{"compound": "GaN₄", "space_group": "P1̄", "method": "DFT-PBEsol", "near-Fermi-level density of states (DOS, window half-width ≈ 0.4 eV) [states/eV per atom]": 0.223}